Q: What does PBEsol on rescaled r²SCAN geometries give for the substitutional-interstitial Mn-O pair (Mn on the Ru site) in elemental ruthenium (P6₃/mmc, no. 194) (supercell: 96 sites, separation: 1.77 Å, shared host neighbors: none, Ru neighbors of O: 3) (remark: not checked against measurements; the functionals find different magnetic states)?
A: The E_bind (> 0 attractive, < 0 repulsive) is 1.081 eV.